Simulation summary

According to r2SCAN+rVV10, Ba₂P (barium phosphide) in R-3m (remark: the magnetic order is undecided) has a max. atomic moment of 0.05 μB, a saturation magnetisation μ_0M_s of 0.07 T and a magnitude of the spin polarisation P at the Fermi energy of 34 %.

According to DFT-r2SCAN, the (20-1) face of Pt₄SnSi₃ (platinum tin silicide) in P2₁ (remark: perhaps lowered by a distortion) has a surface energy σ of 0.9 J/m2.

According to DFT-r2SCAN, CoNi₃Si₆P₂ in R-3m has a calculated density of 4.96 g/cm³, a ΔE vs. competing phases of 152 meV atom⁻¹, an E_coh of 4.72 eV per atom and a DOS(EF) of 0.31 per eV per atom.

At the DFT-r2SCAN level, Sc₆ReN₈ (scandium rhenium nitride) in Fm-3m shows a calculated density of 5.37 g/cm³, a ΔE vs. competing phases of 83 meV atom⁻¹, an E_coh of 6.34 eV per atom and a DOS(EF) of 0.24 per eV per atom.

At the r2SCAN+rVV10 level, Hg₃Cd₈MoTe₈Se₄ in Cm shows a formation energy of -0.3 eV per atom.

According to r2SCAN+U, CaLaCe₂Al₃SiO₁₂ in C2/c (remark: the magnetic order is undecided) has a max. atomic moment of 0.95 μB, a saturation magnetisation μ_0M_s of 0.11 T and a ferromagnetic stabilization energy relative to the lowest competing magnetic order of 0.0 meV per magnetic atom.

At the optB86b-vdW level, Cs₂PdTl₂ intermetallic in I4/mmm shows a cell volume per atom of 37 Å3/atom.

At the HSEsol level, scheelite SrWO₄ shows a computed bandgap energy of 6.2 eV.

At the DFT-r2SCAN level, the (20-21) face of Mo₃N₂ (molybdenum nitride) in P6₃/mmc shows a surface energy σ of 2.8 J/m2.

According to r2SCAN+rVV10, the (110) face of In₄AsP₃ in Pmn2₁ has a surface energy σ of 0.7 J/m2.

According to r2SCAN+U, FeB₄O₇ in Cmcm has a magnetic moment of 0.0 μ_B/atom.

According to r2SCAN+rVV10, Zn₂InSbTe₂ in Imm2 has a cell volume per atom of 30 Å3/atom.

At the DFT-r2SCAN level, Cd₃ZnS₄ (cadmium zinc sulfide) in P-43m shows a calculated density of 4.63 g/cm³, a ΔE vs. competing phases of 13 meV atom⁻¹ and an E_coh of 2.90 eV per atom.

At the DFT-r2SCAN level, ZrNiGe (zirconium nickel germanide) in Pnma shows a computed bandgap energy of 0.0 eV.

According to the study of doping limits (r2SCAN, against HSE06's band edges), Li₄Ba₃SrAs₄ (lithium barium strontium arsenide) in P-3m1 has a Fermi-level limit for hole doping, measured upward from the top of the valence band of -0.46 eV and an n-type doping limit (E_CBM − EF) of -0.25 eV.

According to r2SCAN+rVV10, Cs₈PdI₆ (cesium palladium iodide) in I4/mmm has a rigidity modulus of 7 GPa and a Young's modulus E of 17 GPa.

According to DFT-r2SCAN, K2NaSrCaY3Mn4O16 in P-1 has a cell volume per atom of 12 Å3/atom.

At the DFT-r2SCAN level, the (211) face of V₃Ga₂N (vanadium gallium nitride) in P4₁32 shows a work function of 3.9 eV.

At the r2SCAN+rVV10 level, Bi₂MoO₅Cl₂ in P2/c shows a formation energy of -1.7 eV per atom.

According to DFT-r2SCAN, the (100) face of CaPdTe (calcium palladium telluride) in F-43m (remark: on (100), next to Pd) has a kinetic barrier to dissociation of surface-bound H₂ with the r2SCAN meta-GGA of 0.23 eV, a transition-state energy ETS for dissociative adsorption of H₂ (r²SCAN) of -0.09 eV and a r²SCAN co-adsorption energy of adjacent H₂ fragments of -0.12 eV.

According to r2SCANh, Ba₂₁W₆MoO₄₂ (barium tungsten molybdenum oxide) in R-3 has a computed bandgap energy of 3.8 eV.

At the DFT-HSE06 level, In₂SeS₂ in Cm shows a computed bandgap energy of 0.9 eV.

At the DFT-r2SCAN level, TlNbTeO6 in Ima2 shows a formation energy of -1.8 eV per atom.

At the DFT-HSE06 level, NaMoSeS in P-1 shows a computed Eg^dir of 1.25 eV and a computed band gap with SOC of 1.23 eV.